Calculated properties

Q: What does PET-OMat-S (machine-learned potential) give for CuInSeS (P1) (P1-type order, 58% pairs of dissimilar atoms)?
A: The E − E(Cc ordering) is 27.06 meV atom⁻¹.

Task: estimate the r2SCAN result for MgCd2Te3 (Cm) (Cm ordered phase).
Answer: E − E(Cc ordering) 0.044 meV atom⁻¹

Task: estimate the PET-MAD-S 1.6+D3(BJ) (machine-learned potential) result for Hg3SeTe2 (Cm) (Imm2 ordered phase).
Answer: E − E(Cc ordering) 0.506 meV atom⁻¹